Relaxed structures from a DFT study of a neutral Bi atom on Si's site in clean Si(001)-2×1, strained by −1.5% in its plane

They can include metastable forms and reference structures, such as a clean host or a free molecule. Learned potentials proposed many of the starting structures, and made any amorphous part.

A slab (BiH32Si223, net moment 1 μB), relaxed in r2SCAN+rVV10 with the first 64 atoms held:
256
Lattice="15.1441 0 0 0 15.1441 0 0 0 32.5" pbc="T T F"
H 1.122 1.893 6
H 2.664 1.893 6
H 4.908 1.893 6
H 6.45 1.893 6
H 8.694 1.893 6
H 10.236 1.893 6
H 12.48 1.893 6
H 14.022 1.893 6
H 1.122 5.679 6
H 2.664 5.679 6
H 4.908 5.679 6
H 6.45 5.679 6
H 8.694 5.679 6
H 10.236 5.679 6
H 12.48 5.679 6
H 14.022 5.679 6
H 1.122 9.465 6
H 2.664 9.465 6
H 4.908 9.465 6
H 6.45 9.465 6
H 8.694 9.465 6
H 10.236 9.465 6
H 12.48 9.465 6
H 14.022 9.465 6
H 1.122 13.251 6
H 2.664 13.251 6
H 4.908 13.251 6
H 6.45 13.251 6
H 8.694 13.251 6
H 10.236 13.251 6
H 12.48 13.251 6
H 14.022 13.251 6
Si 0 1.893 6.98
Si 3.786 1.893 6.98
Si 7.572 1.893 6.98
Si 11.358 1.893 6.98
Si 0 5.679 6.98
Si 3.786 5.679 6.98
Si 7.572 5.679 6.98
Si 11.358 5.679 6.98
Si 0 9.465 6.98
Si 3.786 9.465 6.98
Si 7.572 9.465 6.98
Si 11.358 9.465 6.98
Si 0 13.251 6.98
Si 3.786 13.251 6.98
Si 7.572 13.251 6.98
Si 11.358 13.251 6.98
Si 0 0 8.354
Si 3.786 0 8.354
Si 7.572 0 8.354
Si 11.358 0 8.354
Si 0 3.786 8.354
Si 3.786 3.786 8.354
Si 7.572 3.786 8.354
Si 11.358 3.786 8.354
Si 0 7.572 8.354
Si 3.786 7.572 8.354
Si 7.572 7.572 8.354
Si 11.358 7.572 8.354
Si 0 11.358 8.354
Si 3.786 11.358 8.354
Si 7.572 11.358 8.354
Si 11.358 11.358 8.354
Si 1.893 0.002 9.721
Si 5.679 0 9.73
Si 9.465 0 9.722
Si 13.251 0 9.73
Si 1.893 3.786 9.722
Si 5.679 3.786 9.73
Si 9.465 3.786 9.723
Si 13.251 3.786 9.73
Si 1.893 7.572 9.722
Si 5.679 7.572 9.73
Si 9.465 7.572 9.723
Si 13.251 7.572 9.73
Si 1.893 11.356 9.721
Si 5.679 11.358 9.73
Si 9.465 11.358 9.722
Si 13.251 11.358 9.73
Si 1.893 1.894 11.093
Si 5.678 1.893 11.107
Si 9.465 1.893 11.093
Si 13.252 1.893 11.107
Si 1.893 5.679 11.091
Si 5.678 5.679 11.107
Si 9.465 5.679 11.093
Si 13.252 5.679 11.107
Si 1.893 9.464 11.093
Si 5.678 9.465 11.107
Si 9.465 9.465 11.093
Si 13.252 9.465 11.107
Si 1.893 13.251 11.084
Si 5.678 13.251 11.107
Si 9.465 13.251 11.091
Si 13.252 13.251 11.108
Si 0.009 1.894 12.475
Si 3.777 1.894 12.475
Si 7.58 1.892 12.474
Si 11.35 1.893 12.474
Si 0.01 5.679 12.474
Si 3.776 5.68 12.474
Si 7.58 5.679 12.474
Si 11.35 5.679 12.474
Si 0.009 9.464 12.475
Si 3.777 9.464 12.475
Si 7.58 9.465 12.474
Si 11.35 9.466 12.474
Si 0.014 13.251 12.469
Si 3.772 13.251 12.469
Si 7.581 13.251 12.472
Si 11.349 13.251 12.472
Si 7.581 -0.001 13.848
Si 11.341 -0.001 13.848
Si 3.773 3.788 13.849
Si 7.588 3.786 13.848
Si 11.35 3.786 13.849
Si 0.013 7.57 13.85
Si 7.58 7.572 13.848
Si 11.342 7.572 13.848
Si 0.024 11.36 13.844
Si 3.769 11.361 13.844
Si 7.589 11.359 13.848
Si 11.349 11.359 13.848
Si 0.017 15.142 13.844
Si 3.762 15.142 13.844
Si 0.019 3.787 13.85
Si 3.767 7.571 13.85
Si 9.46 -0.001 15.25
Si 5.681 3.786 15.195
Si 9.469 3.783 15.248
Si 13.257 3.786 15.197
Si 5.673 7.572 15.197
Si 9.461 7.575 15.248
Si 13.249 7.572 15.195
Si 5.676 11.365 15.186
Si 9.47 11.359 15.25
Si 13.262 11.367 15.187
Si 5.668 15.135 15.187
Si 13.254 15.137 15.186
Si 1.889 0.002 15.256
Si 1.897 3.787 15.256
Si 1.889 7.571 15.256
Si 1.897 11.356 15.256
Si 5.663 1.883 16.544
Si 13.265 1.883 16.546
Si 5.665 9.476 16.546
Si 13.267 9.475 16.544
Si 1.893 1.897 16.646
Si 9.464 1.892 16.635
Si 1.893 5.679 16.644
Si 5.676 5.678 16.562
Si 9.465 5.679 16.63
Si 13.254 5.68 16.562
Si 1.893 9.461 16.646
Si 9.466 9.466 16.635
Si 5.675 13.249 16.56
Si 1.893 13.251 16.639
Si 9.465 13.251 16.638
Si 13.255 13.253 16.56
Si 3.828 1.892 17.981
Si 7.514 1.873 17.951
Si 11.413 1.871 17.952
Si 15.102 1.896 17.981
Si 3.826 5.678 17.982
Si 7.537 5.677 17.969
Si 11.393 5.681 17.968
Si 15.104 5.68 17.982
Si 3.828 9.462 17.981
Si 7.517 9.487 17.952
Si 11.416 9.485 17.95
Si 15.103 9.466 17.98
Si 3.824 13.249 17.977
Si 7.53 13.247 17.971
Si 11.4 13.255 17.971
Si 15.107 13.253 17.976
Si 7.448 3.765 19.32
Si 11.434 3.768 19.314
Si 7.495 7.59 19.314
Si 11.482 7.593 19.32
Si 11.4 11.364 19.346
Si 7.529 15.138 19.346
Si 15.108 0.001 19.353
Si 3.828 3.787 19.359
Si 15.056 3.791 19.361
Si 3.874 7.567 19.361
Si 15.103 7.571 19.359
Si 3.823 11.357 19.353
Si 7.494 11.361 19.357
Si 15.065 11.36 19.353
Si 3.866 15.142 19.354
Si 11.435 15.141 19.356
Si 9.44 3.556 20.461
Si 9.49 7.803 20.46
Si 1.918 0 20.612
Si 1.868 3.781 20.61
Si 1.918 7.577 20.61
Si 1.868 11.358 20.612
Si 9.45 11.389 20.609
Si 9.48 15.115 20.609
Si 13.279 0 20.839
Si 5.651 11.358 20.841
Si 13.223 11.363 20.837
Si 5.707 15.138 20.838
Si 5.652 3.783 20.865
Si 13.216 3.788 20.863
Si 5.714 7.57 20.863
Si 13.278 7.574 20.865
Si 1.894 5.679 21.948
Si 9.469 1.826 21.981
Si 1.894 1.891 21.965
Bi 9.466 5.68 21.974
Si 1.891 9.467 21.965
Si 9.462 9.532 21.98
Si 1.892 13.251 21.963
Si 9.465 13.252 21.978
Si 5.68 1.88 22.261
Si 13.252 1.889 22.261
Si 5.664 5.678 22.294
Si 13.267 5.68 22.295
Si 5.678 9.47 22.261
Si 13.25 9.477 22.259
Si 5.68 13.249 22.257
Si 13.25 13.253 22.254
Si 3.683 1.777 23.519
Si 11.252 1.802 23.509
Si 0.105 2.004 23.516
Si 7.677 1.976 23.516
Si 0.132 5.564 23.514
Si 3.655 5.794 23.515
Si 3.68 9.355 23.517
Si 11.254 9.381 23.515
Si 0.102 9.58 23.519
Si 7.678 9.557 23.509
Si 0.102 13.138 23.513
Si 7.672 13.125 23.52
Si 3.683 13.363 23.514
Si 11.26 13.378 23.518
Si 7.504 5.57 23.796
Si 11.426 5.787 23.796
Si 2.796 3.78 24.266
Si 0.991 7.578 24.264
Si 2.79 11.361 24.256
Si 10.374 11.384 24.262
Si 0.99 15.141 24.257
Si 8.562 15.118 24.26
Si 10.434 3.786 24.385
Si 8.497 7.572 24.38
Si 10.771 0.015 25.004
Si 0.585 3.782 25.016
Si 3.201 7.576 25.016
Si 8.165 11.343 25.003
Si 0.58 11.361 25.014
Si 3.2 15.141 25.013
Si 8.186 3.702 25.07
Si 10.743 7.656 25.069

A slab (BiH32Si223, net moment 1 μB), relaxed in r2SCAN+rVV10 with the first 64 atoms held:
256
Lattice="15.1441 0 0 0 15.1441 0 0 0 32.5" pbc="T T F"
H 1.122 1.893 6
H 2.664 1.893 6
H 4.908 1.893 6
H 6.45 1.893 6
H 8.694 1.893 6
H 10.236 1.893 6
H 12.48 1.893 6
H 14.022 1.893 6
H 1.122 5.679 6
H 2.664 5.679 6
H 4.908 5.679 6
H 6.45 5.679 6
H 8.694 5.679 6
H 10.236 5.679 6
H 12.48 5.679 6
H 14.022 5.679 6
H 1.122 9.465 6
H 2.664 9.465 6
H 4.908 9.465 6
H 6.45 9.465 6
H 8.694 9.465 6
H 10.236 9.465 6
H 12.48 9.465 6
H 14.022 9.465 6
H 1.122 13.251 6
H 2.664 13.251 6
H 4.908 13.251 6
H 6.45 13.251 6
H 8.694 13.251 6
H 10.236 13.251 6
H 12.48 13.251 6
H 14.022 13.251 6
Si 0 1.893 6.98
Si 3.786 1.893 6.98
Si 7.572 1.893 6.98
Si 11.358 1.893 6.98
Si 0 5.679 6.98
Si 3.786 5.679 6.98
Si 7.572 5.679 6.98
Si 11.358 5.679 6.98
Si 0 9.465 6.98
Si 3.786 9.465 6.98
Si 7.572 9.465 6.98
Si 11.358 9.465 6.98
Si 0 13.251 6.98
Si 3.786 13.251 6.98
Si 7.572 13.251 6.98
Si 11.358 13.251 6.98
Si 0 0 8.354
Si 3.786 0 8.354
Si 7.572 0 8.354
Si 11.358 0 8.354
Si 0 3.786 8.354
Si 3.786 3.786 8.354
Si 7.572 3.786 8.354
Si 11.358 3.786 8.354
Si 0 7.572 8.354
Si 3.786 7.572 8.354
Si 7.572 7.572 8.354
Si 11.358 7.572 8.354
Si 0 11.358 8.354
Si 3.786 11.358 8.354
Si 7.572 11.358 8.354
Si 11.358 11.358 8.354
Si 1.893 0.002 9.721
Si 5.679 0 9.73
Si 9.465 0.001 9.722
Si 13.251 0 9.73
Si 1.893 3.786 9.722
Si 5.679 3.786 9.73
Si 9.465 3.786 9.723
Si 13.251 3.786 9.73
Si 1.893 7.572 9.722
Si 5.679 7.572 9.73
Si 9.465 7.572 9.723
Si 13.251 7.572 9.73
Si 1.893 11.356 9.721
Si 5.679 11.358 9.73
Si 9.465 11.358 9.722
Si 13.252 11.358 9.73
Si 1.893 1.894 11.092
Si 5.678 1.893 11.107
Si 9.465 1.893 11.093
Si 13.252 1.893 11.107
Si 1.893 5.679 11.091
Si 5.678 5.679 11.107
Si 9.465 5.679 11.093
Si 13.252 5.679 11.107
Si 1.893 9.464 11.092
Si 5.678 9.465 11.107
Si 9.465 9.465 11.093
Si 13.252 9.465 11.107
Si 1.893 13.251 11.084
Si 5.678 13.251 11.107
Si 9.465 13.251 11.091
Si 13.252 13.251 11.107
Si 0.009 1.894 12.475
Si 3.777 1.894 12.475
Si 7.58 1.892 12.474
Si 11.35 1.893 12.474
Si 0.01 5.679 12.474
Si 3.776 5.679 12.474
Si 7.58 5.679 12.474
Si 11.35 5.679 12.474
Si 0.009 9.464 12.475
Si 3.777 9.464 12.475
Si 7.58 9.466 12.474
Si 11.35 9.466 12.474
Si 0.014 13.251 12.469
Si 3.772 13.251 12.469
Si 7.581 13.251 12.472
Si 11.349 13.251 12.472
Si 7.589 -0.001 13.848
Si 11.349 -0.001 13.848
Si 0.013 3.787 13.849
Si 7.581 3.786 13.849
Si 11.342 3.786 13.848
Si 3.773 7.571 13.849
Si 7.588 7.572 13.848
Si 11.35 7.573 13.849
Si 0.017 11.36 13.844
Si 3.762 11.361 13.844
Si 7.581 11.359 13.848
Si 11.341 11.359 13.848
Si 0.024 15.141 13.844
Si 3.769 15.142 13.844
Si 3.767 3.788 13.85
Si 0.019 7.571 13.85
Si 5.673 3.786 15.197
Si 9.461 3.783 15.249
Si 13.249 3.786 15.195
Si 5.681 7.572 15.195
Si 9.469 7.575 15.249
Si 13.257 7.572 15.197
Si 5.668 11.367 15.187
Si 9.46 11.359 15.25
Si 13.254 11.365 15.186
Si 5.676 15.137 15.186
Si 9.47 15.143 15.25
Si 13.262 15.135 15.187
Si 1.897 0.002 15.256
Si 1.889 3.787 15.256
Si 1.897 7.571 15.256
Si 1.889 11.356 15.256
Si 5.665 1.883 16.545
Si 13.267 1.883 16.543
Si 5.664 9.475 16.544
Si 13.265 9.475 16.546
Si 1.893 1.897 16.646
Si 9.466 1.892 16.636
Si 1.893 5.679 16.643
Si 5.676 5.68 16.563
Si 9.465 5.679 16.63
Si 13.254 5.678 16.563
Si 1.892 9.461 16.646
Si 9.464 9.466 16.636
Si 13.255 13.249 16.561
Si 1.893 13.251 16.639
Si 5.675 13.253 16.561
Si 9.465 13.251 16.638
Si 3.828 1.896 17.98
Si 7.516 1.871 17.952
Si 11.417 1.873 17.951
Si 15.103 1.892 17.98
Si 3.826 5.68 17.981
Si 7.537 5.681 17.969
Si 11.393 5.677 17.969
Si 15.104 5.678 17.981
Si 3.828 9.466 17.98
Si 7.514 9.485 17.951
Si 11.414 9.487 17.953
Si 15.102 9.462 17.981
Si 11.4 13.247 17.971
Si 15.107 13.249 17.977
Si 3.823 13.253 17.976
Si 7.531 13.255 17.971
Si 7.496 3.768 19.314
Si 11.482 3.765 19.32
Si 7.448 7.593 19.321
Si 11.434 7.59 19.315
Si 7.53 11.364 19.346
Si 11.4 15.138 19.346
Si 3.823 0.002 19.352
Si 3.874 3.791 19.36
Si 15.102 3.787 19.359
Si 3.828 7.572 19.359
Si 15.056 7.567 19.361
Si 3.866 11.36 19.353
Si 11.435 11.361 19.357
Si 15.107 11.356 19.353
Si 7.495 15.141 19.357
Si 15.064 15.142 19.353
Si 9.49 3.555 20.461
Si 9.44 7.803 20.463
Si 1.868 0.001 20.612
Si 1.918 3.781 20.608
Si 1.868 7.578 20.609
Si 1.918 11.357 20.612
Si 9.48 11.387 20.611
Si 9.451 15.115 20.61
Si 5.651 0 20.84
Si 5.707 11.364 20.837
Si 13.279 11.358 20.84
Si 13.223 15.139 20.837
Si 5.714 3.788 20.862
Si 13.278 3.783 20.865
Si 5.652 7.575 20.865
Si 13.217 7.57 20.863
Si 1.893 5.679 21.944
Si 9.463 1.826 21.982
Si 1.893 1.893 21.966
Bi 9.466 5.678 21.974
Si 1.894 9.466 21.966
Si 9.468 9.532 21.983
Si 1.893 13.251 21.961
Si 9.465 13.251 21.977
Si 5.678 1.889 22.261
Si 13.25 1.88 22.261
Si 5.665 5.68 22.293
Si 13.266 5.678 22.294
Si 5.68 9.478 22.261
Si 13.252 9.469 22.262
Si 13.25 13.25 22.255
Si 5.681 13.253 22.254
Si 0.103 1.774 23.52
Si 7.678 1.802 23.509
Si 3.682 2.008 23.518
Si 11.255 1.979 23.518
Si 3.655 5.566 23.511
Si 0.132 5.792 23.511
Si 0.104 9.351 23.518
Si 7.675 9.38 23.518
Si 3.684 9.584 23.52
Si 11.252 9.556 23.509
Si 3.683 13.142 23.511
Si 11.258 13.128 23.517
Si 0.103 13.36 23.511
Si 7.672 13.376 23.517
Si 11.426 5.571 23.797
Si 7.504 5.788 23.797
Si 2.796 0.001 24.257
Si 0.994 3.777 24.261
Si 2.793 7.581 24.262
Si 0.991 11.357 24.256
Si 8.558 11.382 24.261
Si 10.372 15.121 24.261
Si 8.498 3.785 24.381
Si 10.434 7.574 24.385
Si 8.163 0.013 25.001
Si 3.203 3.787 25.017
Si 0.584 7.571 25.017
Si 10.766 11.345 25.001
Si 3.202 11.366 25.012
Si 0.585 15.137 25.012
Si 10.743 3.704 25.072
Si 8.187 7.654 25.073

A slab (BiH32Si223, net moment 1 μB), relaxed in r2SCAN+rVV10 with the first 64 atoms held:
256
Lattice="15.1441 0 0 0 15.1441 0 0 0 32.5" pbc="T T F"
H 1.122 1.893 6
H 2.664 1.893 6
H 4.908 1.893 6
H 6.45 1.893 6
H 8.694 1.893 6
H 10.236 1.893 6
H 12.48 1.893 6
H 14.022 1.893 6
H 1.122 5.679 6
H 2.664 5.679 6
H 4.908 5.679 6
H 6.45 5.679 6
H 8.694 5.679 6
H 10.236 5.679 6
H 12.48 5.679 6
H 14.022 5.679 6
H 1.122 9.465 6
H 2.664 9.465 6
H 4.908 9.465 6
H 6.45 9.465 6
H 8.694 9.465 6
H 10.236 9.465 6
H 12.48 9.465 6
H 14.022 9.465 6
H 1.122 13.251 6
H 2.664 13.251 6
H 4.908 13.251 6
H 6.45 13.251 6
H 8.694 13.251 6
H 10.236 13.251 6
H 12.48 13.251 6
H 14.022 13.251 6
Si 0 1.893 6.98
Si 3.786 1.893 6.98
Si 7.572 1.893 6.98
Si 11.358 1.893 6.98
Si 0 5.679 6.98
Si 3.786 5.679 6.98
Si 7.572 5.679 6.98
Si 11.358 5.679 6.98
Si 0 9.465 6.98
Si 3.786 9.465 6.98
Si 7.572 9.465 6.98
Si 11.358 9.465 6.98
Si 0 13.251 6.98
Si 3.786 13.251 6.98
Si 7.572 13.251 6.98
Si 11.358 13.251 6.98
Si 0 0 8.354
Si 3.786 0 8.354
Si 7.572 0 8.354
Si 11.358 0 8.354
Si 0 3.786 8.354
Si 3.786 3.786 8.354
Si 7.572 3.786 8.354
Si 11.358 3.786 8.354
Si 0 7.572 8.354
Si 3.786 7.572 8.354
Si 7.572 7.572 8.354
Si 11.358 7.572 8.354
Si 0 11.358 8.354
Si 3.786 11.358 8.354
Si 7.572 11.358 8.354
Si 11.358 11.358 8.354
Si 1.893 0 9.723
Si 5.679 0 9.729
Si 9.465 0 9.722
Si 13.251 0 9.725
Si 1.893 3.785 9.723
Si 5.679 3.785 9.73
Si 9.465 3.785 9.723
Si 13.251 3.785 9.73
Si 1.893 7.572 9.723
Si 5.679 7.572 9.73
Si 9.465 7.572 9.723
Si 13.251 7.572 9.729
Si 1.893 11.359 9.723
Si 5.679 11.359 9.73
Si 9.465 11.359 9.723
Si 13.251 11.359 9.73
Si 1.893 1.892 11.094
Si 5.679 1.892 11.106
Si 9.465 1.892 11.094
Si 13.251 1.889 11.103
Si 1.892 5.679 11.093
Si 5.679 5.679 11.106
Si 9.466 5.679 11.093
Si 13.251 5.679 11.106
Si 1.892 9.466 11.093
Si 5.679 9.465 11.106
Si 9.466 9.466 11.093
Si 13.251 9.465 11.106
Si 1.893 13.252 11.094
Si 5.679 13.252 11.106
Si 9.465 13.252 11.094
Si 13.251 13.255 11.103
Si 0.005 1.888 12.472
Si 3.779 1.891 12.474
Si 7.579 1.89 12.474
Si 11.353 1.888 12.471
Si 0.007 5.678 12.474
Si 3.778 5.678 12.473
Si 7.58 5.677 12.473
Si 11.351 5.679 12.474
Si 0.007 9.466 12.474
Si 3.778 9.467 12.473
Si 7.58 9.466 12.473
Si 11.351 9.466 12.474
Si 0.005 13.256 12.472
Si 3.779 13.254 12.474
Si 7.579 13.254 12.474
Si 11.353 13.257 12.471
Si 0.009 3.78 13.842
Si 3.776 3.784 13.847
Si 7.588 3.784 13.847
Si 11.356 3.78 13.841
Si 0.007 7.572 13.849
Si 3.767 7.572 13.846
Si 7.584 7.572 13.845
Si 11.344 7.572 13.848
Si 0.009 11.363 13.842
Si 3.776 11.361 13.847
Si 7.588 11.36 13.847
Si 11.356 11.365 13.841
Si 0.01 0 13.854
Si 3.77 0 13.853
Si 7.581 0 13.853
Si 11.341 0 13.854
Si 5.675 0 15.205
Si 13.247 0 15.202
Si 1.89 3.772 15.237
Si 5.683 3.78 15.197
Si 9.477 3.771 15.235
Si 13.255 3.784 15.2
Si 1.888 7.572 15.248
Si 5.675 7.572 15.19
Si 9.462 7.572 15.247
Si 13.247 7.572 15.202
Si 1.89 11.372 15.237
Si 5.683 11.364 15.197
Si 9.477 11.373 15.235
Si 13.255 11.36 15.2
Si 1.891 0 15.256
Si 9.459 0 15.256
Si 1.895 1.894 16.641
Si 5.678 1.893 16.572
Si 9.463 1.893 16.641
Si 13.252 1.893 16.567
Si 1.874 5.663 16.615
Si 5.678 5.68 16.553
Si 9.485 5.663 16.613
Si 13.251 5.678 16.565
Si 1.874 9.481 16.615
Si 5.678 9.464 16.553
Si 9.485 9.481 16.612
Si 13.25 9.466 16.566
Si 1.895 13.251 16.642
Si 5.678 13.251 16.571
Si 9.463 13.251 16.641
Si 13.251 13.251 16.567
Si 3.807 5.637 17.941
Si 7.552 5.634 17.938
Si 3.806 9.507 17.942
Si 7.552 9.511 17.938
Si 3.825 1.89 17.985
Si 7.533 1.892 17.984
Si 11.394 1.892 17.977
Si 15.109 1.895 17.978
Si 11.396 5.679 17.98
Si 15.105 5.675 17.979
Si 11.396 9.466 17.98
Si 15.105 9.47 17.979
Si 15.108 13.25 17.978
Si 3.825 13.254 17.985
Si 7.532 13.252 17.985
Si 11.394 13.252 17.976
Si 3.676 7.572 19.219
Si 7.731 7.572 19.201
Si 15.114 0 19.347
Si 15.089 7.572 19.348
Si 3.863 0 19.369
Si 7.535 0 19.364
Si 11.431 0 19.352
Si 3.814 3.781 19.368
Si 7.499 3.781 19.371
Si 11.396 3.785 19.351
Si 15.067 3.785 19.358
Si 11.451 7.572 19.359
Si 3.814 11.363 19.368
Si 7.499 11.363 19.372
Si 11.396 11.359 19.351
Si 15.067 11.359 19.358
Si 1.913 0 20.624
Si 9.488 -0.001 20.623
Si 1.865 3.782 20.629
Si 9.45 3.781 20.621
Si 1.865 7.572 20.646
Si 1.865 11.364 20.629
Si 9.45 11.364 20.622
Si 9.528 7.572 20.651
Si 13.28 0 20.822
Si 13.223 3.786 20.838
Si 13.28 7.572 20.842
Si 13.222 11.359 20.838
Si 5.707 -0.001 20.856
Si 5.649 3.74 20.853
Bi 5.719 7.571 20.898
Si 5.648 11.403 20.853
Si 1.89 1.89 21.977
Si 9.466 1.892 21.973
Si 1.896 5.669 21.983
Si 9.453 5.662 21.985
Si 1.896 9.477 21.981
Si 9.454 9.482 21.983
Si 1.889 13.256 21.979
Si 9.466 13.252 21.976
Si 13.252 1.885 22.238
Si 13.252 13.26 22.238
Si 5.678 1.872 22.285
Si 13.254 5.679 22.251
Si 13.254 9.465 22.25
Si 5.677 13.272 22.287
Si 5.664 5.449 22.469
Si 5.665 9.694 22.469
Si 3.668 1.784 23.535
Si 11.268 1.774 23.506
Si 0.09 1.994 23.51
Si 7.687 2.005 23.533
Si 0.098 5.567 23.523
Si 11.26 5.782 23.515
Si 11.259 9.364 23.513
Si 0.099 9.574 23.521
Si 0.088 13.147 23.512
Si 7.686 13.137 23.535
Si 3.667 13.363 23.537
Si 11.269 13.373 23.507
Si 7.722 5.522 23.6
Si 3.628 5.763 23.593
Si 3.627 9.385 23.592
Si 7.723 9.621 23.599
Si 8.572 -0.001 24.262
Si 2.739 3.757 24.317
Si 10.408 3.771 24.276
Si 0.963 7.57 24.291
Si 8.538 7.571 24.311
Si 2.737 11.391 24.316
Si 10.409 11.376 24.277
Si 0.978 15.142 24.265
Si 3.186 0.002 25.025
Si 10.784 0.002 25.006
Si 0.521 3.769 25.02
Si 10.765 7.574 24.989
Si 0.519 11.37 25.02
Si 8.216 3.741 25.076
Si 3.174 7.575 25.063
Si 8.217 11.4 25.077
